a-SiO2 (4.1 OH/nm²), etch step (*O)3SiF + COF2(g) → (*O)2SiF2 + *OCOF (COF2 breaking the Si-O back bond), fourfold-coordinated Si, initially 1.58 Å from F and 1.60/1.61/1.63 Å from its O neighbors, 1.63 Å bond dissociates, 1.45 nm² simulation cell by HSE06-D3(BJ)//r2SCAN+rVV10 (remark: r2SCAN+rVV10 missed its lab check on barriers; one patch of a glass that a learned potential made; one site of one small amorphous model; the reference surface relaxed to a lower form; the surface is metastable, as it has a lower form) => activation barrier (from the adsorbed state) 2.08 eV, transition-state energy (relative to the separated reactants) 1.68 eV, reverse barrier 3.35 eV, overall barrier (largest rise from any state to a later one) 2.08 eV
otherwise H-covered Si(001)-2×1, reaction SiCl2(g) → SiCl2* (addition to dangling bonds; the Si atom bridges the two sites) at the two atoms of one dimer (bare Si and bare Si), 2.36 nm² cell by HSE06-D3(BJ)//r2SCAN+rVV10 with a ωB97M-V cluster correction (remark: r2SCAN+rVV10 missed its lab check on barriers; a lower path may exist) => activation barrier (from the adsorbed state) 1.08 eV, transition-state energy (relative to the separated reactants) -1.01 eV, reverse barrier 1.49 eV
amorphous Si3N4 with 4.3 NH2 and 4.3 NH per nm², reaction C7H5O2* + H* → C6H6 + CO2* at a full inhibitor layer of benzoic acid (bound by PhCOOH + NH2* → C7H5O2* + NH3; 4.3 per nm²), 1.16 nm² cell by r2SCAN+rVV10 (remark: this method missed its lab check on layers' densities and losses; its edge-sharing tetrahedra may be unusually reactive; one patch of a glass that a learned potential made; the slab has a lower form) => activation barrier 3.80 eV, reaction energy (to the adsorbed products) 0.33 eV, reaction energy (to the separated products) 0.86 eV, desorption energy of the gaseous product 0.53 eV
Si0.5Ge0.5(100)(2×1) with one H per dimer atom, etch step (*Ge)2(*SiH)GeH + H2O(g) → (*Ge)(*SiH)GeH(OH) + *GeH (H2O breaking the Ge-Ge back bond), 1.22 nm² surface cell by HSE06-D3(BJ)//r2SCAN+rVV10 (remark: r2SCAN+rVV10 missed its lab check on barriers; one random arrangement of the alloy) => activation barrier (from the adsorbed state) 1.80 eV, transition-state energy (relative to the separated reactants) 1.58 eV, reverse barrier 0.75 eV, overall barrier (largest rise from any state to a later one) 1.80 eV